First-principles data

Compound	Space group	Theory	Remark	Result
ZnTiS3O12	R3c	r2SCAN	-	elastic shear modulus 33.4 GPa; Young's modulus 86.3 GPa; Poisson's ratio ν 0.29; theoretical density 2.89 g/cm³; bulk modulus (K) 59.6 GPa; elastic anisotropy index Aᵁ 2.3
BiMg2CaP	P3m1	r2SCAN+rVV10	-	elastic shear modulus 33.2 GPa; Young's modulus 81.4 GPa; Poisson's ratio ν 0.22; theoretical density 4.30 g/cm³; bulk modulus (K) 49.1 GPa; elastic anisotropy index Aᵁ 0.09
GaPdZr4	I422	r2SCAN	-	K_0 120 GPa
Li2CoSiO4	Pna21	r2SCAN+U	-	maximum spin moment within an atomic sphere 2.50 μ_B; stabilization energy of the best altermagnetic state over the best competing magnetic state -3.0 meV per magnetic atom
CrAl19O30	P1	r2SCAN+U	-	cell volume per atom 8.6 Å3/atom
BaAuF6	C2/m	r2SCAN shifted to the HSE06 gap	-	static index of refraction (electronic only) 1.71; ε_∞ 2.92; refractive index at 589 nm 1.78; Δn (long-wavelength limit) 0.189; optical anisotropy Δn (589 nm) 0.263; direct absorption onset at α = 1 μm⁻¹ 2.67 eV
CaSrI4	P2/m	r2SCAN+rVV10 shifted to the HSE06 gap	-	refractive index at 589 nm normal to the bc plane 1.94; n_b(589 nm) 1.95; refractive index n in the crystallographic c direction at λ = 589 nm 1.96
LaMg6Zn6	Immm	r2SCAN	-	reflectance at a wavelength of 450 nm 71 %; reflectance at a wavelength of 550 nm 77 %; reflectance at a wavelength of 633 nm 78 %; reflectance at a wavelength of 650 nm 78 %
platinum(II) nitrate (Pt(NO3)2)	P2_1/c	r2SCAN+rVV10	-	shortest N–O distance 1.20 angstrom; shortest Pt–O distance 1.99 angstrom
TaPd4Cu	C2/m	r2SCAN	-	shortest Ta–Pd distance 2.65 angstrom; shortest Pd–Cu distance 2.66 angstrom
hafnium selenite (Hf(SeO3)2)	P2_1/c	r2SCAN	-	shortest Se–O distance 1.69 angstrom; shortest Hf–O distance 2.05 angstrom
InZn5Ca12	Immm	r2SCAN	-	elastic tensor component C11 44.5 GPa; elastic tensor component C12 17.3 GPa; elastic tensor component C13 21.6 GPa; elastic tensor component C22 45.4 GPa; elastic tensor component C23 14.6 GPa; elastic tensor component C33 40.4 GPa
UAc3Tl3S8	R-3m	r2SCAN+rVV10	-	total magnetic moment per atom 0.13 μB per atom
Ti6Si2B	P-62m	r2SCAN	-	shortest Ti–B distance 2.31 angstrom; shortest Ti–Si distance 2.64 angstrom
Ga2HfBr4Cl2	C2/m	r2SCAN+rVV10	-	E_above_hull 61 meV atom⁻¹; crystal binding energy relative to isolated atoms 3.62 eV per atom; theoretical density 4.39 g/cm³; energy of formation including the spin-orbit interaction -1.253 eV per atom
RbFrI2	R-3m	r2SCAN+rVV10	-	conduction-band effective mass 0.34 m0
In2MnZnO6	R3	r2SCAN+U	-	Mn atomic magnetic moment μ(Mn) 2.68 μ_B
RbLiHgF6	P312	r2SCAN	-	electric field gradient V_zz at Rb -5.30 ×10²¹ V/m²; Rb-site field-gradient asymmetry parameter 0.00; abs(C_Q) for Rb 17.1 MHz; highest-frequency Rb NQR line 8.56 MHz; electric field gradient V_zz at Li -0.014 ×10²¹ V/m²; Li-site field-gradient asymmetry parameter 0.00
VW2	I4/mmm	r2SCAN	metallic, and in good metals electrons carry most of the heat	electronic contribution to the thermal conductivity at 300 K (Wiedemann–Franz law) 160 W/(m K); B/G 2.50; longitudinal elastic wave velocity (v_l) 5.26 km s⁻¹; v_t 2.69 km s⁻¹; mean sound speed 3.01 km s⁻¹; Debye characteristic temperature 364 K; κ_L,min 0.98 W/(m K)
PaLaCa2O6	R3	r2SCAN shifted to the HSE06 gap	-	refractive index at 589 nm (E ⊥ c) 1.94; refractive index n in the crystallographic c direction at λ = 589 nm 1.92
Na2LiBiMg2O6	C2/m	r2SCAN	-	E_above_hull 13 meV atom⁻¹; crystal binding energy relative to isolated atoms 4.25 eV per atom; theoretical density 5.09 g/cm³; energy of formation including the spin-orbit interaction -2.002 eV per atom
InCuSiS4	I-4	r2SCAN	-	number of electrons in occupied 3p states per S atom 4.7; S 3p-band center vs. VBM (occupied states) -3.34 eV
monoclinic CaGe2O5	-	HSE06	-	theoretical minimum direct energy gap 4.65 eV; theoretical energy gap including spin-orbit interaction 4.63 eV
Nb3RhS6	P-1	r2SCAN	-	average Bader volume of Rh 14.4 Å³; average Bader volume of Nb 12.7 Å³; average Bader volume of S 21.1 Å³
FeCr3Mo2	R-3m	r2SCAN	-	formation enthalpy 0.26 eV per atom
Y3Sc3ReTe2	P-62m	r2SCAN	-	interband part of Im ε(ω) at a photon energy of 3 eV 11; interband part of Im ε(ω) at a photon energy of 5 eV 9.3
YRbTe4	P4/nbm	r2SCAN+rVV10	-	⟨q_Bader⟩(Rb) 0.79 e; ⟨q_Bader⟩(Y) 1.82 e; ⟨q_Bader⟩(Te) -0.65 e
Ba2Zn3InGe4	P-4m2	r2SCAN	-	number of electrons in occupied 5p states per In atom 2.2; E_F-referenced center of mass of the occupied In 5p partial DOS -4.55 eV; number of electrons in occupied 4s states per Ge atom 1.7; E_F-referenced center of mass of the occupied Ge 4s partial DOS -8.35 eV; number of electrons in occupied 4p states per Ge atom 3.6; E_F-referenced center of mass of the occupied Ge 4p partial DOS -2.66 eV
Nb4Ta5Ti	C2/m	r2SCAN	-	elastic tensor component C11 242 GPa; elastic tensor component C12 155 GPa; elastic tensor component C13 146 GPa; elastic tensor component C22 249 GPa; elastic tensor component C23 148 GPa; elastic tensor component C33 248 GPa
ScYB4	P6/mmm	r2SCAN	-	bare Drude plasma energy 5.28 eV; lowest principal unscreened plasma frequency 4.95 eV; lowest plasmon energy 18.69 eV; solar absorptance of an opaque sample 52 %; VLT (10 nm film) 43 %; hyperbolic window width 0.00 eV
AlFe8Hf3	R3m	r2SCAN	-	number of electrons in occupied 5d states per Hf atom 3.2; E_F-referenced center of mass of the occupied Hf 5d partial DOS -2.37 eV; number of electrons in occupied 3d states per Fe atom 6.8; E_F-referenced center of mass of the occupied Fe 3d partial DOS -2.35 eV; number of electrons in occupied 3p states per Al atom 2.5; E_F-referenced center of mass of the occupied Al 3p partial DOS -3.38 eV
GaCoYbO4	R3m	r2SCAN+U	-	total magnetic moment per atom 0.00 μB per atom